Simulation summary

Crystal; Space group; Case; Method; Result
Os3ReSm2; P6_3/mmc; -; DFT (PBE); "shear elastic modulus 35 GPa; Young's modulus (Y) 100 GPa"
BiTlTe2; R-3m; -; rev-vdW-DF2; net spin moment 0.00 Bohr magnetons per atom
YLuF6; P-6m2; -; DFT (r2SCAN); net spin moment 0.00 Bohr magnetons per atom
Ga2InOs; Pmn2_1; start: r²SCAN; GW (G0W0@r2SCAN); calculated E_gap 0.87 eV
GaCuTa; Cmcm; -; DFT (r2SCAN); E_form -0.26 eV/atom
Ba2SeI2; Pnma; -; DFT (r2SCAN); "ρ 4.94 g cm⁻³; energy above the convex hull of competing phases 20 meV/atom; cohesive energy Ec 4.01 eV/atom"
BaRh3PbBi; P-6m2; -; DFT (r2SCAN); net spin moment 0.00 Bohr magnetons per atom
PtTe; R-3m; -; rev-vdW-DF2; "ρ 11.53 g cm⁻³; energy above the convex hull of competing phases -2 meV/atom; D(EF) 0.51 per eV per atom"